Q: What does WC give for tetragonal La2CrO6 (space group I-42m) (-0.5% biaxial strain in the (001) plane)?
A: The energy relative to the unstrained structure is 0.306 meV per atom and the average in-plane stress (σ_xx + σ_yy)/2 (tensile > 0) is -0.628 GPa.

Task: estimate the GGA-PBE result for half-Heusler LuNiBi (-0.5% biaxial strain in the (001) plane).
Answer: energy relative to the unstrained structure 0.653 meV per atom and average in-plane stress (σ_xx + σ_yy)/2 (tensile > 0) -0.909 GPa

Q: What does r²SCAN give for alpha-Li2O (-1% biaxial strain in the (111) plane)?
A: The energy relative to the unstrained structure is 1.113 meV per atom and the average in-plane stress (σ_xx + σ_yy)/2 (tensile > 0) is -1.978 GPa.

Q: What does GGA-PBEsol give for cubic BaCaTi2O6 (space group Fm-3m) (-1.2% biaxial strain in the (001) plane)?
A: The energy relative to the unstrained structure is 4.478 meV per atom and the average in-plane stress (σ_xx + σ_yy)/2 (tensile > 0) is -4.797 GPa.

Task: estimate the SevenNet-l3i5 (machine-learned potential) result for tetragonal AlIn2GaAs4 (space group P-42m) (-0.8% uniaxial strain along [001]).
Answer: energy relative to the unstrained structure 0.278 meV per atom and applied uniaxial stress (σ > 0 for tension) -0.414 GPa

Q: What does PBE+D3 give for rhombohedral Ag5As (space group R32) (+0.8% biaxial strain in the (0001) plane) (remark: doubtful: it includes the strain energy of another functional's geometry)?
A: The energy relative to the unstrained structure is -0.168 meV per atom.

Q: What does rev-vdW-DF2 give for graphite (C) (space group P63/mmc) (+1% biaxial strain in the (0001) plane)?
A: The energy relative to the unstrained structure is 6.496 meV per atom and the average in-plane stress (σ_xx + σ_yy)/2 (tensile > 0) is 11.86 GPa.

Q: What does r²SCAN give for monoclinic MgZrO3 (space group Cm) (-1.2% biaxial strain in the (001) plane)?
A: The energy relative to the unstrained structure is 3.328 meV per atom and the average in-plane stress (σ_xx + σ_yy)/2 (tensile > 0) is -3.542 GPa.